Simulation summary

ZnSiN2 (P3m1, No. 156) by GLLB-SC → conduction-band effective mass 0.27 m0
Ta2O5 (010) (Cmmm, No. 65), d_slab = 6.5 Å by DFT (PBE) → conduction band minimum below the vacuum level 3.8 eV [observed: Ta2O5 (phase not stated): electron affinity = 3.3 eV]
Si3H, freestanding sheet by TPSS → ionization potential 4.7 eV
HfC (11-20) (P63mc, No. 186), d_slab = 7.6 Å by DFT (PBEsol) → mean distance to the closest neighbouring atom 2.173 angstrom, geometric slab thickness excluding atomic radii 6.216 angstrom, shortest interatomic distance 2.124 angstrom
BaPtSi3 (I4mm, No. 107), substitutional Rb on the Ba site (RbBa), 1 out of 5 by DFT (PBEsol) → near-Fermi-level density of states (DOS, window half-width ≈ 0.4 eV) 0.323 states/eV per atom
Zn4TeSeS2 (P-42m) by PBEsol+D3(BJ) → B0 71 GPa
SnSSe (I41md), (110) surface, 7.9 Å film by DFT-LDA → ionization potential 5.9 eV
SiGeAs2O (P21) by MACE-MPA-0 (machine-learned potential) → G_VRH 22.86 GPa, isotropic Young's modulus in the Voigt–Reuss–Hill (VRH) scheme 54.83 GPa, ω_max(Γ) of the simulation cell 702.6 cm-1, alloy formation enthalpy from the Cmc21 parent compounds Si2As2O and Ge2As2O 1.730 meV/atom, Poisson's ratio (Hill) 0.199, speed of sound (longitudinal, polycrystalline) 3.872 km s⁻¹